formula & space group & case & theory & result \\
\hline
Ni12AlP3 & No. 123 & - & DFT-PBEsol & bulk modulus K 227 GPa \\
Ga5Al3Se5S3 & P3m1 & at 1.5 GPa & DFT (LDA) & direction-averaged hole mass mh (harmonic mean) 0.372 m_e \\